DFT results

* NH2/NH-terminated a-Si3N4 (4.3 NH2 nm⁻², 4.3 NH nm⁻²), N atom (bonded to 2 H and C, and to Si of the surface; donating an H bond to N) of intact adsorbed BuNH2, coverage = 0.86/nm2: r²SCAN+rVV10 (remark: one small patch, and a learned potential made the glass; the surface is metastable, as it has a lower form; a bond of the surface opens) N-H bond length (min) 1.02 Å, distance from N to its farthest bonded H neighbor 1.04 Å, d_N-C 1.49 Å, N–Si bond length to the surface 1.89 Å, H···acceptor distance of the hydrogen bond donated to N 1.89 Å, z − z(top heavy atom of the adsorbate-free surface) 0.0 Å